* interstitial H near the interface of amorphous SiO2 on β-Ga2O3(-201), 0.1 Å into the β-Ga2O3 from interface 2, bonded to 1 O at charge +1, bonded to 1 Ga at charge -1: HSE06 (remark: one site in one model; shallow levels aren't counted; its depth differs with its charge) equilibrium charge state for E_F at E_V of β-Ga₂O₃ 1 e, stable charge with the Fermi level at the CBM of β-Ga₂O₃ -1 e